At the DD-r2SCAN + one-dimensional multiphonon theory with HSE06 coupling level, the Tc_Ge defect in rutile GeO2 [P42/mnm, tetragonal] (M_tot = 1 μ_B at q = +2, M_tot = 2 μ_B at q = +1) (remark: such values missed their lab check badly, and real capture can be far faster) shows a direct nonradiative multiphonon hole capture cross section at T = 300 K, initial charge state +1 of 1.6e-18 cm².
According to DD-r2SCAN + one-dimensional multiphonon theory with HSE06 coupling, the Cr_La defect in hexagonal La2O3 (M_tot = 2 μ_B at q = +1, M_tot = 3 μ_B at q = 0) (remark: from an extrapolated curve; other routes probably dominate; such values missed their lab check badly, and real capture can be far faster) has a direct multiphonon electron capture cross-section at 300 K, charge state +1 of 5.2e-17 cm².
According to HISS + one-dimensional multiphonon theory with HSE06 coupling, the Zn_Ga-V_Ga complex in GaN (overall spin moment 2 μB when the defect charge is -2, 1 μB when it is -3, metastable arrangement when it is -3) (remark: the pair isn't bound at some charges; such values missed their lab check badly, and real capture can be far faster) has a direct multiphonon electron capture cross-section at 300 K, charge state -2 of 1.1e-21 cm².
At the DD-r2SCAN + one-dimensional multiphonon theory with HSE06 coupling level, the Al_Si-Zr_Si complex in alpha-quartz SiO2 [P3221, trigonal] (M_tot = 1 μ_B at q = 0, M_tot = 0 μ_B at q = -1) (remark: the pair isn't bound at some charges; from an extrapolated curve; depends on where the coupling is taken; such values missed their lab check badly, and real capture can be far faster) shows a direct nonradiative multiphonon hole capture cross section at T = 300 K, initial charge state -1 of 2.2e-17 cm².
At the HISS + one-dimensional multiphonon theory with HSE06 coupling level, Ti on Hf's site next to interstitial N in monoclinic HfO2 [P21/c] (net spin 1 μB at charge 0 and 0 μB at charge -1) (remark: one charge is never the lowest (negative U); the host also self-traps holes; other routes probably dominate; depends on where the coupling is taken; such values missed their lab check badly, and real capture can be far faster) shows a direct nonradiative multiphonon hole capture cross section at T = 300 K, initial charge state -1 of 1.2e-21 cm².
At the HISS + one-dimensional multiphonon theory with HSE06 coupling level, the Ga_Zn-V_O complex in ZnO (overall spin moment 0 μB when the defect charge is +3, 1 μB when it is +2, metastable arrangement when it is +3) (remark: one charge is never the lowest (negative U); the pair isn't bound at some charges; from an extrapolated curve; near or past the s-wave limit, so it only shows fast capture; such values missed their lab check badly, and real capture can be far faster) shows a direct multiphonon electron capture cross-section at 300 K, charge state +3 of 5.2e-12 cm².
According to HISS + one-dimensional multiphonon theory with HSE06 coupling, the Cr_Si defect in Si2N2O [Cmc21, orthorhombic] (M_tot = 2 μ_B at q = 0, M_tot = 3 μ_B at q = -1) (remark: other routes probably dominate; such values missed their lab check badly, and real capture can be far faster) has a direct nonradiative multiphonon hole capture cross section at T = 300 K, initial charge state -1 of 3.2e-22 cm².
At the r2SCAN + one-dimensional multiphonon theory with HSE06 coupling level, the Mg_In-V_In complex in bixbyite In2O3 (6-fold O-coordinated In site (mean distance 2.18 Å) and 6-fold O-coordinated In site (mean distance 2.19 Å), total magnetic moment 3 μB for q = +1 and 2 μB for q = 0) (remark: the same atoms are lower as another defect; the host also self-traps holes; such values missed their lab check badly, and real capture can be far faster) shows a direct nonradiative multiphonon hole capture cross section at T = 300 K, initial charge state 0 of 1.5e-15 cm².
At the HISS + one-dimensional multiphonon theory with HSE06 coupling level, the Cu_Zr defect in monoclinic ZrO2 [P21/c, monoclinic] (M_tot = 0 μ_B at q = -1, M_tot = 1 μ_B at q = -2) (remark: the spin is unsure; the host also self-traps holes; other routes probably dominate; such values missed their lab check badly, and real capture can be far faster) shows a direct nonradiative multiphonon hole capture cross section at T = 300 K, initial charge state -2 of 1e-15 cm².
According to DD-r2SCAN + one-dimensional multiphonon theory with HSE06 coupling, the C_Al defect in α-Al2O3 [R-3c, rhombohedral] (M_tot = 0 μ_B at q = +1, M_tot = 1 μ_B at q = 0) (remark: such values missed their lab check badly, and real capture can be far faster) has a direct nonradiative multiphonon hole capture cross section at T = 300 K, initial charge state 0 of 4.9e-24 cm².
At the DD-r2SCAN + one-dimensional multiphonon theory with HSE06 coupling level, the Co_Al defect in rhombohedral AlLaO3 (overall spin moment 0 μB when the defect charge is 0, 1 μB when it is -1, metastable arrangement when it is -1) (remark: a lower electronic state was found; a real capture probably passes through an excited state; from an extrapolated curve; such values missed their lab check badly, and real capture can be far faster) shows a direct multiphonon electron capture cross-section at 300 K, charge state 0 of 3.4e-19 cm².
At the HISS + one-dimensional multiphonon theory with HSE06 coupling level, the B_Si-C_N complex in β-Si3N4 (N sublattice position coordinated by 3 Si atoms, mean separation 1.74 Å, total spin magnetization 1 μB (charge state -1), 0 μB (charge state -2), metastable state of the -1 defect) (remark: the pair isn't bound at some charges; from an extrapolated curve; other routes probably dominate; such values missed their lab check badly, and real capture can be far faster) shows a direct nonradiative multiphonon hole capture cross section at T = 300 K, initial charge state -2 of 1e-24 cm².
At the DD-r2SCAN + one-dimensional multiphonon theory with HSE06 coupling level, the Rh_Ti defect in rutile (TiO2) (M_tot = 3 μ_B at q = +2, M_tot = 2 μ_B at q = +1) (remark: depends on the cell's size; the host also self-traps holes; from an extrapolated curve; other routes probably dominate; such values missed their lab check badly, and real capture can be far faster) shows a direct nonradiative multiphonon hole capture cross section at T = 300 K, initial charge state +1 of 3.2e-17 cm².
According to HSE06 + one-dimensional multiphonon theory, the O_i defect in monoclinic Ga2O3 (overall spin moment 0 μB when the defect charge is 0, 1 μB when it is -1, metastable arrangement when it is 0) (remark: one charge is never the lowest (negative U); one vibration describes it poorly; the host also self-traps holes; other routes probably dominate; such values missed their lab check badly, and real capture can be far faster) has a direct nonradiative multiphonon hole capture cross section at T = 300 K, initial charge state -1 of 4.4e-16 cm², a direct nonradiative multiphonon hole capture cross section at T = 150 K, initial charge state -1 of 3.5e-16 cm², a direct nonradiative multiphonon hole capture cross section at T = 450 K, initial charge state -1 of 6.9e-16 cm², a hole trapping coefficient at 300 K via direct multiphonon emission, trap charge state -1 prior to capture of 2.7e-09 cm³/s and an activation energy of the hole capture cross section near 300 K for charge state -1 of 0.02 eV.
At the r2SCAN + one-dimensional multiphonon theory with HSE06 coupling level, the S_As-V_As complex in GaAs (M_tot = 0 μ_B at q = +2, M_tot = 1 μ_B at q = +1) (remark: one charge is never the lowest (negative U); the pair isn't bound at some charges; the carrier changes its orbital on the way; one vibration describes it poorly; from an extrapolated curve; other routes probably dominate; such values missed their lab check badly, and real capture can be far faster) shows a direct multiphonon electron capture cross-section at 300 K, charge state +2 of 1e-14 cm².
At the HSE06 + one-dimensional multiphonon theory level, the Mg_Si-F_i complex in 4H-SiC (at a hexagonal (h) Si lattice site, total spin moment 1 μB in the -2 charge state and 0 μB in the -3 charge state) (remark: one charge is never the lowest (negative U); the pair isn't bound at some charges; from an extrapolated curve; other routes probably dominate; such values missed their lab check badly, and real capture can be far faster) shows a direct nonradiative multiphonon hole capture cross section at T = 300 K, initial charge state -3 of 4.3e-20 cm², a direct nonradiative multiphonon hole capture cross section at T = 150 K, initial charge state -3 of 3.7e-20 cm², a direct nonradiative multiphonon hole capture cross section at T = 450 K, initial charge state -3 of 1.1e-19 cm², a hole trapping coefficient at 300 K via direct multiphonon emission, trap charge state -3 prior to capture of 3.9e-13 cm³/s and an activation energy of the hole capture cross section near 300 K for charge state -3 of 0.04 eV.